First-principles data

Within WC, Zr2N2O (I4/mmm) is found to have a volume of 17.7 Å³/atom.

AgCdSeF (P4/nmm) was studied in GGA-PBEsol, where its density of states within about 0.2 eV of the Fermi level equals 0.126 states/eV per atom, its elastic constant C11 equals 110.5 GPa, its elastic constant C12 equals 81.09 GPa, its elastic constant C13 equals 54.29 GPa, its elastic constant C33 equals 95.99 GPa and its elastic constant C44 equals -9.73 GPa.

Within GGA-PBEsol, HfTi₃CN₃ (P4mm, #99) (remark: without LO-TO splitting) is found to have a highest zone-center phonon of 643 cm-1.

In₂Pt₂CdMg (P-4m2, #115) ((001)-plane biaxial strain: +1%) was studied in GGA-PBEsol, where its lowest optical phonon at the zone centre (negative if imaginary) equals 70.88 cm⁻¹.

SnMgF₆ (Fm-3m, #225) was studied in PBEsol+D3(BJ)-ATM, where its bulk modulus equals 79 GPa.

Within r²SCAN, InGa4P3Sb2 (R3m) (+3% biaxial strain in the (0001) plane) is found to have a strain normal to the (0001) plane of -1.320 %.

AuSr₂ (Pnnm, #58) ((010)-plane biaxial strain: +1.2%) was studied in PET-MAD-S 1.6 (machine-learned potential), where its lowest optical phonon at the zone centre (negative if imaginary) equals 31.19 cm⁻¹.

TaRbSCl₄ (C2, #5) ((010)-plane biaxial strain: +2%) was studied in HSE, where its calculated smallest direct gap equals 3.615 eV.